With r2SCAN on HSE06 geometries, we obtain for the point defect Ni_Y in cubic yttrium(III) oxide (-1 charge state, total spin 1, Y site with 6 bonds to O averaging 2.28 Å, approximate point group S6) a net unpaired spin on all nickel atoms combined of 1.71 electrons, a net unpaired spin on all oxygen atoms combined of 0.28 electrons and a net unpaired spin on all yttrium atoms combined of 0.01 electrons.